Simulation summary

- a-InGaZnO (In:Ga:Zn = 2:3:1), In atom (bonded to 6 O at 2.08 to 2.28 Å), defect-free quenched configuration #3: HSE06 on r²SCAN geometries (remark: such values missed their lab check, which had only other elements; a learned potential made the glass) quadrupole coupling constant C_Q of ¹¹⁵In 243 MHz
- a-InGaZnO (In:Ga:Zn = 3:2:1), In atom (bonded to 5 O; 4.00 Å from the defect) at interstitial H (charge -1; as H on metal; nearest metals Zn at 1.6 Å, In at 1.9 Å, In at 2.8 Å, Ga at 3.1 Å and In at 3.4 Å): LAK on r²SCAN geometries (remark: such values missed their lab check, which had only other elements; a learned potential made the glass; usually not the lowest form at this charge; includes a lasting rearrangement of the glass; the sign means little, as η is near 1) quadrupole coupling constant C_Q of ¹¹⁵In -109 MHz
- amorphous In-Zn mixed oxide with a molar In-to-Zn ratio of 5:1, In atom (bonded to 6 O; 3.32 Å from the defect) at an O vacancy with one H 2.1 Å away (charge -1; as H on metal; the missing O was bonded to 3 In; the metals nearest to the vacant site are In at 1.7 Å, In at 1.8 Å, In at 2.2 Å, In at 3.6 Å and In at 3.9 Å): HSE06 on r²SCAN geometries (remark: such values missed their lab check, which had only other elements; a learned potential made the glass; the structure isn't a minimum in HSE06; metals trap two of the electrons, and in HSE06 such forms are almost never as stable as charge +1) quadrupole coupling constant C_Q of ¹¹⁵In 294 MHz
- amorphous In-Zn mixed oxide with a molar In-to-Zn ratio of 2:1, In atom (bonded to 6 O; 3.42 Å from the defect) at an O vacancy (charge +2; the missing O was bonded to 3 In and 1 Zn; nearest metals In at 2.3 Å, In at 2.5 Å, In at 2.6 Å, In at 2.8 Å and Zn at 2.9 Å): HSE06 on r²SCAN geometries (remark: such values missed their lab check, which had only other elements; a learned potential made the glass; includes a lasting rearrangement of the glass) quadrupole coupling constant C_Q of ¹¹⁵In 227 MHz
- a-InGaZnO (In:Ga:Zn = 1:3:6), In atom (bonded to 5 O; to 6 O without the defect; 2.46 Å from the defect) at an O vacancy holding one H (charge +1; as H on metal; the missing O was bonded to 3 In and 1 Zn; nearest metals In at 2.2 Å, In at 2.5 Å, Zn at 2.5 Å, In at 2.5 Å and In at 3.0 Å): r²SCAN (remark: such values missed their lab check, which had only other elements; a learned potential made the glass) quadrupole coupling constant C_Q of ¹¹⁵In -210 MHz, quadrupolar asymmetry parameter η<sub>Q</sub> 0.86
- amorphous In-Ga mixed oxide with a molar In-to-Ga ratio of 3:1, In atom (bonded to 4 O; 3.63 Å from the defect) at an O vacancy holding one H (charge +1; as H on metal; the missing O was bonded to 3 In and 1 Ga; nearest metals In at 2.1 Å, In at 2.1 Å, Ga at 2.4 Å, In at 2.6 Å and In at 3.6 Å): HSE06 on r²SCAN geometries (remark: such values missed their lab check, which had only other elements; a learned potential made the glass) quadrupole coupling constant C_Q of ¹¹⁵In 242 MHz
- a-InGaZnO (In:Ga:Zn = 3:1:2), In atom (bonded to 5 O; to 6 O without the defect; 2.54 Å from the defect) at an O vacancy holding two H (charge 0; as two H on metals; the missing O was bonded to 4 In; nearest metals In at 2.1 Å, In at 2.2 Å, In at 2.5 Å, In at 2.5 Å and Ga at 3.6 Å): HSE06 on r²SCAN geometries (remark: such values missed their lab check, which had only other elements; a learned potential made the glass) quadrupole coupling constant C_Q of ¹¹⁵In 241 MHz
- amorphous In-Ga mixed oxide with a molar In-to-Ga ratio of 1:1, In atom (bonded to 6 O; 3.57 Å from the defect) at interstitial H (charge +1; as a hydroxyl; nearest metals Ga at 2.3 Å, Ga at 2.4 Å, Ga at 2.7 Å, Ga at 2.8 Å and In at 2.9 Å): LAK on r²SCAN geometries (remark: such values missed their lab check, which had only other elements; a learned potential made the glass) quadrupole coupling constant C_Q of ¹¹⁵In 136 MHz